Simulation summary

Crystal	Case	Functional	Remark	Result
the reaction CHNH* → HCN* + H* on Mo(110)	-	rev-vdW-DF2	this method missed its lab check	activation barrier from the adsorbed reactant 1.07 eV
reaction Ta((CH3)3CN)(N(CH3)2)* → Ta((CH3)3CN)* + N(CH3)2* on Si-terminated TaSi2(10-12)	-	optB88-vdW//rev-vdW-DF2	the same calculation in rev-vdW-DF2 missed its lab check; the barrier may be too low, as DFT didn't follow the whole path	activation barrier from the adsorbed reactant 1.22 eV
C₂H₄* → 2 CH₂* on Al-terminated Al₃Ti(110)	-	optB88-vdW//rev-vdW-DF2	the same calculation in rev-vdW-DF2 missed its lab check	activation barrier from the adsorbed reactant 1.25 eV; energy of the transition state relative to the gas-phase reactant 0.75 eV
reaction Ru(Me-amd)2(CO)2* → Ru(Me-amd)(CO)2* + Me-amd* on Ru(0001) precovered with 5.0 H per nm²	1.59 nm² cell, Me-amd: N,N'-dimethylacetamidinate	optB88-vdW//rev-vdW-DF2	the same calculation in rev-vdW-DF2 missed its lab check on clean surfaces' barriers; the search may have missed a lower arrangement of the layer; DFT didn't follow the whole path	activation barrier from the adsorbed reactant 0.19 eV; energy of the transition state relative to the gas-phase reactant -3.30 eV
the reaction H2O* → OH* + H* on Ni/Si-terminated NiSi(010) (axes b < a < c)	-	optB88-vdW//rev-vdW-DF2	the same calculation in rev-vdW-DF2 missed its lab check	activation barrier from the adsorbed reactant 0.15 eV; energy of the transition state relative to the gas-phase reactant -0.41 eV
formation of Al(CH₃CH(CH₂)CH₃)* and one I adatom from Al(CH₃CH(CH₂)CH₃)I* on the Al-terminated (110) surface of γ-phase TiAl	-	optB88-vdW//rev-vdW-DF2	the same calculation in rev-vdW-DF2 missed its lab check	activation barrier from the adsorbed reactant 0.04 eV
CF₃C(O)O* dissociation to CF₂C(O)O* + F* at the (211) surface of rhodium	-	optB88-vdW//rev-vdW-DF2	the same calculation in rev-vdW-DF2 missed its lab check	activation barrier from the adsorbed reactant 1.25 eV
surface reaction NH₂NH(ads) → NH₂(ads) + NH(ads) on Mo/N-terminated β-Mo₂N(001)	-	r2SCAN+rVV10//rev-vdW-DF2	the same calculation in rev-vdW-DF2 missed its lab check	activation barrier from the adsorbed reactant 0.67 eV
step Hf(HN(CH₃)₂)(NH)* → Hf(NH)* + HN(CH₃)₂* on the Hf/N-terminated HfN(100) surface	-	rev-vdW-DF2	this method missed its lab check; the program warned about an electronic state	activation barrier from the adsorbed reactant 0.82 eV
Al(acac)I* dissociation to AlI* and acac* on Al/Ni-terminated NiAl(110)	acac: acetylacetonate	RPBE//rev-vdW-DF2	-	activation barrier from the adsorbed reactant 1.25 eV
the reaction H2* → 2 H* on Ir(111) precovered with 7.8 F per nm²	1.03 nm² cell	optB88-vdW//rev-vdW-DF2	the same calculation in rev-vdW-DF2 missed its lab check on clean surfaces' barriers; an adsorbed state may be short-lived	activation barrier from the adsorbed reactant 0.08 eV
reaction Ru(tmm)(CO)3* → Ru(tmm)(CO)2* + CO* on Al-terminated RuAl(100)	tmm: trimethylenemethane	rev-vdW-DF2	this method missed its lab check; DFT didn't follow the whole path	activation barrier from the adsorbed reactant 0.36 eV; energy of the transition state relative to the gas-phase reactant -1.17 eV
dissociation step CHC(ad) → CH(ad) + C(ad) on δ-Ni₂Si(100) with nickel termination (unit cell with b < a < c)	-	optB88-vdW//rev-vdW-DF2	the same calculation in rev-vdW-DF2 missed its lab check	activation barrier from the adsorbed reactant 2.02 eV
reaction Ti(cyclo[CCHCHCHCH])(N(CH3)2)3* → Ti(N(CH3)2)3* + cyclo[CCHCHCHCH]* on Si-terminated C49-TiSi2(021) (axes a < c < b)	-	optB88-vdW//rev-vdW-DF2	the same calculation in rev-vdW-DF2 missed its lab check	activation barrier from the adsorbed reactant 0.90 eV
the reaction cyclo[CH2CH2CH2CH2CH2]* → cyclo[CH2CH2CH2CH2CH]* + H* on Si-terminated hexagonal MoSi2(10-11)	-	r2SCAN+rVV10//rev-vdW-DF2	the same calculation in rev-vdW-DF2 missed its lab check; the barrier may be too low, as DFT didn't follow the whole path	activation barrier from the adsorbed reactant 1.40 eV; energy of the transition state relative to the gas-phase reactant 0.97 eV
H-elimination step cyclo[CH₂CH₂CH₂CH₂CH₂]* → cyclo[CH₂CH₂CH₂CH₂CH]* + H* on an W(110) slab	-	r2SCAN+rVV10//rev-vdW-DF2	the same calculation in rev-vdW-DF2 missed its lab check	activation barrier from the adsorbed reactant 0.53 eV; energy of the transition state relative to the gas-phase reactant -0.16 eV
N(CH₃)₃* dissociation to CH₃N(CH₂)CH₃* + H* at the (111) surface of copper	-	rev-vdW-DF2	this method missed its lab check	activation barrier from the adsorbed reactant 1.13 eV; energy of the transition state relative to the gas-phase reactant 0.30 eV
transfer of an N,N'-diisopropylacetamidinato ligand from Al(iPr-amd)(C₂H₅)₂* to the Al/Co-terminated CoAl(110) surface, leaving Al(C₂H₅)₂*	iPr-amd: N,N'-diisopropylacetamidinate	optB88-vdW//rev-vdW-DF2	the same calculation in rev-vdW-DF2 missed its lab check	activation barrier from the adsorbed reactant 0.05 eV; energy of the transition state relative to the gas-phase reactant -1.41 eV
reaction SiIN(C(CH3)(NCH3))(CH3)* → SiN(C(CH3)(NCH3))(CH3)* + I* on Sc/Si-terminated ScSi(010) (axes c < a < b)	-	rev-vdW-DF2	this method missed its lab check; the program warned about an electronic state; the barrier may be far too high, as the path may not begin at the reactant's lowest pose	activation barrier from the adsorbed reactant 1.23 eV
the reaction Al(CH2CHCH2)I* → Al(CH2CHCH2)* + I* on Al/Ir-terminated IrAl(110)	-	rev-vdW-DF2	this method missed its lab check; DFT didn't follow the whole path	activation barrier from the adsorbed reactant 0.61 eV
surface reaction SiClOC(CH₃)(CHC(CH₃)(O))(ads) → acac(ads) + SiCl(ads) on CoSi₂(111) with Si termination	acac: acetylacetonate	optB88-vdW//rev-vdW-DF2	the same calculation in rev-vdW-DF2 missed its lab check	activation barrier from the adsorbed reactant 1.01 eV
the reaction Al(CH3)Br2* → Al(CH3)Br* + Br* on Al/Sc-terminated Al3Sc(111)	-	optB88-vdW//rev-vdW-DF2	the same calculation in rev-vdW-DF2 missed its lab check	activation barrier from the adsorbed reactant 0.07 eV; energy of the transition state relative to the gas-phase reactant -1.87 eV
the reaction Al(Me-amd)(CH3)* → Al(Me-amd)* + CH3* on Al-terminated θ-CuAl2(001) precovered with 8.2 N per nm²	1.46 nm² cell, Me-amd: N,N'-dimethylacetamidinate	r2SCAN+rVV10//rev-vdW-DF2	the same calculation in rev-vdW-DF2 missed its lab check on clean surfaces' barriers; the surface itself rearranges; the saddle has no imaginary mode on a rigid slab; the search may have missed a lower arrangement of the layer; may include a further rebuilding of the surface	activation barrier from the adsorbed reactant 1.48 eV; reverse activation barrier from the separately adsorbed products 0.29 eV
reaction SiN(CH3)2* → N(CH3)2* + Si* on Si-terminated IrSi(011) (axes b < a < c)	-	RPBE//rev-vdW-DF2	-	activation barrier from the adsorbed reactant 0.11 eV